Ca₅MnO₆ (space group C2/m); HSE06; volume: 13.3 Å³/atom
Tl₃TaSe₂S₂ (space group P-42₁m); r²SCAN+rVV10; density: 7.19 g/cm³; energy above competing phases: 1 meV/atom; cohesive energy: 4.08 eV/atom
AgCd2GaS4 (space group Pmn21); an optimally tuned hybrid (PBE-based, with a spin-orbit correction); calculated excess of the least direct gap over the band gap, by the optimally tuned hybrid: 0.00 eV
SrMg3In2 (space group P6/mmm); r²SCAN+rVV10; volume: 26.9 Å³/atom